Computed values

PBEsol run on AlFe3Sc2(10-10) surface (space group P6_3/mmc), 12.9 Å slab finished: mean distance to the nearest neighbour = 2.502 Å, distance between the film's outermost nuclei = 11.52 Å, shortest distance between two atoms = 2.205 Å
LDA run on MnGe2Cl6 (space group C2/m), neutral point defect V_Cl (1-fold site), relative to the pure elements, supercell of 27 atoms (remark: doubtful: it includes the strain energy of another functional's geometry) finished: formation energy = 3.75 eV
PET-OMat-S (machine-learned potential) run on Ga2CoFe4 (space group R-3m) finished: lowest optical phonon at the zone centre (negative if imaginary) = 136.3 cm⁻¹
optPBE-vdW run on WCo2Ni (space group I-4m2), (100) surface, 7.1 Å film finished: density of states within about 0.2 eV of the Fermi level = 1.182 states/eV per atom, spin polarisation near the Fermi level = -27.17 %, largest spin moment on one atom = 1.578 μB
LDA+U run on MnCuCs2I3Cl3 (space group Fmm2) finished: largest spin moment on one atom = 4.430 μB
HSE06 run on ZrLaSi(100) surface (space group P4/nmm), 6.4 Å slab (remark: doubtful: it includes the strain energy of another functional's geometry) finished: surface energy = 1.36 J/m²
HSE06 run on TaP(100) surface (space group I4_1md), 8.3 Å slab finished: work function = 4.88 eV
PBEsol run on SnSi6C (space group P3m1), point defect Sb_Sn, site fraction 1/4 finished: density of states within about 0.4 eV of the Fermi level = 0.163 states/eV per atom
HSE06+D3(BJ) run on Pt3TeS2Se3 (space group Cm), atomically thin sheet, 2-layer slab (remark: doubtful) finished: electron affinity = 4.08 eV
PBEsol run on Ag3NO3Se (space group R3c), point defect Sn_Ag, site fraction 1/12 finished: substitution energy = -0.24 eV
r2SCAN run on Ni2PtPdHf4Si4 (space group Pm) finished: volume = 17.2 Å³ per atom
PBEsol run on FePt2 (space group I41/amd) finished: net magnetic moment = 1.20 μB per atom